Computed values

Compound	Space group	Method	Mean distance from the Se site to its first shell of neighbours [Å]
LaAg5Se4	C2/m	r²SCAN	2.753
monoclinic CoSe8Ti4	C2/m, monoclinic	GGA-PBEsol	2.517
Rb2SrSn2Se4	C2/m	HSE	2.941
monoclinic GeLi2Se4Sn	Cm, monoclinic	GGA-PBEsol	2.542